gas-phase reaction WCl5(NCO) → WCl5 + NCO
functional: a collision-limit estimate on CCSD(T)//PBE0-D3(BJ)
remark: not checked against measurements; spin-orbit coupling is treated only roughly
upper bound on log10(k∞/s⁻¹) at 200 °C: -7.5
upper bound on log10(k∞/s⁻¹) at 300 °C: -2.9
upper bound on log10(k∞/s⁻¹) at 400 °C: 0.4

gas-phase reaction Se(CF3)2 → Se(CF3) + CF3
functional: a collision-limit estimate on CCSD(T)//PBE0-D3(BJ)
remark: not checked against measurements
upper bound on log10(k∞/s⁻¹) at 200 °C: -9.5
upper bound on log10(k∞/s⁻¹) at 300 °C: -4.4
upper bound on log10(k∞/s⁻¹) at 400 °C: -0.9

the gas-phase reaction TaCl5(OH2) → TaCl5 + H2O
functional: a collision-limit estimate on CCSD(T)//PBE0-D3(BJ)
remark: not checked against measurements
upper bound on log10(k∞/s⁻¹) at 200 °C: 8.9
upper bound on log10(k∞/s⁻¹) at 300 °C: 10.2
upper bound on log10(k∞/s⁻¹) at 400 °C: 11.1

gas-phase reaction Te(vinyl)Cl → TeCl + vinyl
functional: a collision-limit estimate on ωB97M(2)//PBE0-D3(BJ)
remark: not checked against measurements; spin-orbit coupling is treated only roughly
upper bound on log10(k∞/s⁻¹) at 200 °C: -10.7
upper bound on log10(k∞/s⁻¹) at 300 °C: -5.7
upper bound on log10(k∞/s⁻¹) at 400 °C: -2.2

gas-phase reaction BMe2(CF3) → BMe(CF3) + Me
functional: a collision-limit estimate on r²SCAN-D4//PBE0-D3(BJ)
remark: not checked against measurements
upper bound on log10(k∞/s⁻¹) at 200 °C: -27.9
upper bound on log10(k∞/s⁻¹) at 300 °C: -19.8
upper bound on log10(k∞/s⁻¹) at 400 °C: -14.1

gas-phase reaction GaH3(PH3) → GaH3 + PH3
functional: a collision-limit estimate on CCSD(T)//PBE0-D3(BJ)
remark: not checked against measurements
upper bound on log10(k∞/s⁻¹) at 200 °C: 11.0
upper bound on log10(k∞/s⁻¹) at 300 °C: 11.8
upper bound on log10(k∞/s⁻¹) at 400 °C: 12.4

gas-phase reaction ScCl2(OiPr) → ScCl2 + OiPr
functional: a collision-limit estimate on r²SCAN-D4//PBE0-D3(BJ)
remark: not checked against measurements
upper bound on log10(k∞/s⁻¹) at 200 °C: -34.7
upper bound on log10(k∞/s⁻¹) at 300 °C: -25.4
upper bound on log10(k∞/s⁻¹) at 400 °C: -18.9

gas-phase reaction InMe2(acac) → InMe(acac) + Me, acac: acetylacetonato
functional: a collision-limit estimate on ωB97M-V//PBE0-D3(BJ)
remark: not checked against measurements
upper bound on log10(k∞/s⁻¹) at 200 °C: -12.6
upper bound on log10(k∞/s⁻¹) at 300 °C: -7.1
upper bound on log10(k∞/s⁻¹) at 400 °C: -3.3

gas-phase reaction AuMe3(PH3) → AuMe3 + PH3
functional: a collision-limit estimate on r²SCAN-D4//PBE0-D3(BJ)
remark: not checked against measurements
upper bound on log10(k∞/s⁻¹) at 200 °C: 4.5
upper bound on log10(k∞/s⁻¹) at 300 °C: 6.8
upper bound on log10(k∞/s⁻¹) at 400 °C: 8.4

gas-phase reaction InMe3(NH3) → InMe3 + NH3
functional: a collision-limit estimate on CCSD(T)//PBE0-D3(BJ)
remark: not checked against measurements
upper bound on log10(k∞/s⁻¹) at 200 °C: 10.1
upper bound on log10(k∞/s⁻¹) at 300 °C: 11.2
upper bound on log10(k∞/s⁻¹) at 400 °C: 12.0

the gas-phase reaction WMeF5 → WF5 + Me
functional: a collision-limit estimate on ωB97M-V//PBE0-D3(BJ)
remark: not checked against measurements
upper bound on log10(k∞/s⁻¹) at 200 °C: -2.4
upper bound on log10(k∞/s⁻¹) at 300 °C: 1.2
upper bound on log10(k∞/s⁻¹) at 400 °C: 3.7

gas-phase reaction CrBr → Cr + Br
functional: a collision-limit estimate on ωB97M(2)//PBE0-D3(BJ)
remark: not checked against measurements
upper bound on log10(k∞/s⁻¹) at 200 °C: -21.9
upper bound on log10(k∞/s⁻¹) at 300 °C: -15.6
upper bound on log10(k∞/s⁻¹) at 400 °C: -11.1

gas-phase reaction MnCp(C2Me2)(CO)2 → MnCp(CO)2 + butyne, C2Me2: 2-butyne, butyne: 2-butyne
functional: a collision-limit estimate on ωB97M(2)//PBE0-D3(BJ)
remark: not checked against measurements; far from the other functionals; a ground state's spin is unsure
upper bound on log10(k∞/s⁻¹) at 200 °C: -4.7
upper bound on log10(k∞/s⁻¹) at 300 °C: -0.4
upper bound on log10(k∞/s⁻¹) at 400 °C: 2.6

gas-phase reaction Mo(iBu)F5 → MoF5 + iBu
functional: a collision-limit estimate on ωB97M-V//PBE0-D3(BJ)
remark: not checked against measurements
upper bound on log10(k∞/s⁻¹) at 200 °C: 9.9
upper bound on log10(k∞/s⁻¹) at 300 °C: 11.8
upper bound on log10(k∞/s⁻¹) at 400 °C: 13.1

the gas-phase reaction AlMe2(OPh) → AlMe2 + OPh
functional: a collision-limit estimate on CCSD(T)//PBE0-D3(BJ)
remark: not checked against measurements
upper bound on log10(k∞/s⁻¹) at 200 °C: -28.6
upper bound on log10(k∞/s⁻¹) at 300 °C: -20.3
upper bound on log10(k∞/s⁻¹) at 400 °C: -14.5

gas-phase reaction YCl3(py) → YCl3 + pyridine, py: pyridine
functional: a collision-limit estimate on ωB97M(2)//PBE0-D3(BJ)
remark: not checked against measurements
upper bound on log10(k∞/s⁻¹) at 200 °C: -0.1
upper bound on log10(k∞/s⁻¹) at 300 °C: 3.1
upper bound on log10(k∞/s⁻¹) at 400 °C: 5.3

gas-phase reaction TiF(OMe)3 → Ti(OMe)3 + F
functional: a collision-limit estimate on CCSD(T)//PBE0-D3(BJ)
remark: not checked against measurements
upper bound on log10(k∞/s⁻¹) at 200 °C: -43.1
upper bound on log10(k∞/s⁻¹) at 300 °C: -32.2
upper bound on log10(k∞/s⁻¹) at 400 °C: -24.6

gas-phase reaction BH2(vinyl) → BH2 + vinyl
functional: a collision-limit estimate on PBE0-D3(BJ)
remark: not checked against measurements
upper bound on log10(k∞/s⁻¹) at 200 °C: -34.5
upper bound on log10(k∞/s⁻¹) at 300 °C: -25.2
upper bound on log10(k∞/s⁻¹) at 400 °C: -18.7

gas-phase reaction SiCl3(Me-amd) → SiCl2(Me-amd) + Cl, Me-amd: N,N'-dimethylacetamidinato
functional: a collision-limit estimate on ωB97M(2)//PBE0-D3(BJ)
remark: not checked against measurements
upper bound on log10(k∞/s⁻¹) at 200 °C: -32.3
upper bound on log10(k∞/s⁻¹) at 300 °C: -23.6
upper bound on log10(k∞/s⁻¹) at 400 °C: -17.4

gas-phase reaction [NbCl5]2 → 2 NbCl5
functional: a collision-limit estimate on PBE0-D3(BJ)
remark: not checked against measurements; at the collision or kT/h limit
upper bound on log10(k∞/s⁻¹) at 200 °C: 13.0
upper bound on log10(k∞/s⁻¹) at 300 °C: 13.1

gas-phase reaction LaCl2(NCO) → LaCl2 + NCO
functional: a collision-limit estimate on ωB97M(2)//PBE0-D3(BJ)
remark: not checked against measurements
upper bound on log10(k∞/s⁻¹) at 200 °C: -38.6
upper bound on log10(k∞/s⁻¹) at 300 °C: -28.8
upper bound on log10(k∞/s⁻¹) at 400 °C: -21.8

the gas-phase reaction Co(dmp)2 → Co(dmp) + dmp, dmp: 3-dimethylaminopropyl
functional: a collision-limit estimate on ωB97M(2)//PBE0-D3(BJ)
remark: not checked against measurements; far from the other functionals; a ground state's spin is unsure
upper bound on log10(k∞/s⁻¹) at 200 °C: -15.8
upper bound on log10(k∞/s⁻¹) at 300 °C: -9.1
upper bound on log10(k∞/s⁻¹) at 400 °C: -4.3

the gas-phase reaction Si(NH2)4 → Si(NH2)3 + NH2
functional: a collision-limit estimate on ωB97M-V//PBE0-D3(BJ)
remark: not checked against measurements
upper bound on log10(k∞/s⁻¹) at 200 °C: -33.3
upper bound on log10(k∞/s⁻¹) at 300 °C: -24.1
upper bound on log10(k∞/s⁻¹) at 400 °C: -17.6

gas-phase reaction Mo(NtBu)2(OiPr)2 → Mo(NtBu)2(OiPr) + OiPr
functional: a collision-limit estimate on r²SCAN-D4//PBE0-D3(BJ)
remark: not checked against measurements
upper bound on log10(k∞/s⁻¹) at 200 °C: -21.3
upper bound on log10(k∞/s⁻¹) at 300 °C: -13.9
upper bound on log10(k∞/s⁻¹) at 400 °C: -8.7